Calculated properties

Mn<sub>4</sub>GeSe<sub>2</sub> (space group P-3m1, No. 164) by r²SCAN -> shear modulus 12 GPa, Young's modulus 32 GPa
Bi<sub>2</sub>Po<sub>2</sub>Te (space group R-3m, No. 166) by r²SCAN+rVV10 -> shear modulus 19 GPa, Young's modulus 48 GPa
Y<sub>3</sub>TiPd<sub>12</sub> (space group Im-3m, No. 229) by r²SCAN -> shear modulus 63 GPa, Young's modulus 167 GPa
AgSbS<sub>2</sub> (space group P4<sub>1</sub>22, No. 91) by PBEsol -> shear modulus 15 GPa, Young's modulus 40 GPa
HfTaW<sub>2</sub> (space group R3m, No. 160) by r²SCAN -> shear modulus 98 GPa, Young's modulus 256 GPa
TmTe (space group I4<sub>1</sub>md, No. 109) by r²SCAN -> shear modulus 41.6 GPa, Young's modulus 104 GPa
NiPd3Cu2 (space group P4/mmm) by r²SCAN -> shear modulus 49 GPa, Young's modulus 134 GPa
Sr8Ru4WTeO24 (space group P2/m) by r²SCAN -> shear modulus 53 GPa, Young's modulus 138 GPa
Co<sub>2</sub>B (space group Cmcm, No. 63) by r²SCAN -> shear modulus 113 GPa, Young's modulus 294 GPa
Cu3HgS8 (space group R-3) by r²SCAN+rVV10 -> shear modulus 32 GPa, Young's modulus 86 GPa
CaSO4 (space group Cm) by r²SCAN -> shear modulus 6 GPa, Young's modulus 16 GPa; vs measured: CaSO4 (anhydrite, Cmcm): shear modulus = 29.1 GPa, Young's modulus = 79 GPa
Zr2Ir3Pt3 (space group P4mm) by r²SCAN -> shear modulus 142 GPa, Young's modulus 361 GPa
BaCuO<sub>2</sub> (space group P4<sub>2</sub>/mmc, No. 131) by r²SCAN+U -> shear modulus 52 GPa, Young's modulus 136 GPa
orthorhombic BeSiN<sub>2</sub> by r²SCAN -> shear modulus 188 GPa, Young's modulus 446 GPa
LuMnB<sub>2</sub> (space group Pnma, No. 62) by r²SCAN -> shear modulus 133 GPa, Young's modulus 299 GPa
YV<sub>6</sub>S<sub>8</sub> (space group P1, No. 1) by r²SCAN -> shear modulus 27 GPa, Young's modulus 73 GPa
Ti<sub>4</sub>Mn (space group I4/m, No. 87) by r²SCAN -> shear modulus 46 GPa, Young's modulus 125 GPa
Th6Ir2O8H9 (space group P4/m) by r²SCAN+rVV10 -> shear modulus 57 GPa, Young's modulus 152 GPa
LiFeGa<sub>2</sub> (space group Fm-3m, No. 225) by r²SCAN -> shear modulus 44 GPa, Young's modulus 112 GPa
LiHgIn<sub>3</sub>Bi<sub>4</sub> (space group P-43m, No. 215) by r²SCAN+rVV10 -> shear modulus 12 GPa, Young's modulus 32 GPa
NaOH (space group Pbcm, No. 57) by r²SCAN -> shear modulus 27 GPa, Young's modulus 66 GPa
Hf2SeBr2 (space group P63/mmc) by r²SCAN+D4 -> shear modulus 22 GPa, Young's modulus 58 GPa
GaGe2Sb (space group Pmma) by r²SCAN+rVV10 -> shear modulus 38 GPa, Young's modulus 94 GPa
ZrCrGe (space group Pnma, No. 62) by r²SCAN -> shear modulus 77 GPa, Young's modulus 192 GPa